First-principles data

According to PBEsol (partly with r2SCAN force constants) + T-matrix and Boltzmann transport, a substitutional Ti impurity at the Al site (Ti_{Al}) in cubic aluminium antimonide (space group F-43m) (charge -1, 2 unpaired electrons, no free-carrier scattering, 1e20 defects/cm³) (remark: the same calculation in r2SCAN missed its lab check on dopants that give free carriers; the defect's scattering is probably a little low; leaves out scattering by the defect's spin or reorientation) has a lattice thermal conductivity reduction at room temperature of 47 % and an additional thermal resistivity at room temperature of 21 m K/kW.